DFT results

Task: estimate the HISS result for an atomically thin sheet of Pd5SnTe2 (space group I4/mmm, tetragonal) (2 monolayers) (remark: doubtful).
Answer: vacuum work function 4.8 eV

Task: estimate the DFT-HSE06 result for the (010) surface plane of BaPt2InSn (space group P2_1/m, monoclinic) (film thickness 7.0 Å).
Answer: vacuum work function 3.4 eV

Q: What does DFT-PBEsol give for the (010) surface plane of Ti2VSi3 (space group Amm2, orthorhombic) (film thickness 7.5 Å)?
A: The vacuum work function is 4.5 eV.

Q: What does DFT-HSE06 give for the (100) surface plane of Zr2AuAl2 (space group P4/mbm, tetragonal) (film thickness 13.1 Å)?
A: The vacuum work function is 3.8 eV.